PBEsol gives Pb3S2Cl2 in C2/m a bulk modulus of 22 GPa.